Computed values

Crystal & Space group & Case & Theory & Result \\
\hline
O (oxygen) & P4$_{2}$/mnm & under 4 GPa & M06-SX & maximum local spin moment 0.851 μB \\
CdMnSSe & Pmm2 & spin-polarized, FM & PBEsol & maximum local spin moment 4.301 μB \\
Ca3Ni2O6 & R-3c & - & PBEsol & maximum local spin moment 1.479 μB \\
MgV$_{2}$P$_{2}$O$_{10}$ & C2/m & - & rev-vdW-DF2+U & maximum local spin moment 1.029 μB \\
Cu$_{2}$Zn$_{2}$F$_{7}$ & C2/m & - & PBEsol & maximum local spin moment 0.411 μB \\
Rb$_{2}$VBr$_{5}$ & I4mm & uniaxially strained by -2.4% along [001] & HSE06 & maximum local spin moment 1.997 μB \\
MnZrO$_{3}$ & R3c & +1.5% (0001) biaxial strain, out-of-plane dimension fixed & PBEsol & maximum local spin moment 4.327 μB; energy relative to the unstrained structure 6.198 meV/atom; mean biaxial stress (tension positive) 5.885 GPa \\
FeGaO$_{4}$ & I4$_{1}$md & - & OFR2 & maximum local spin moment 2.112 μB \\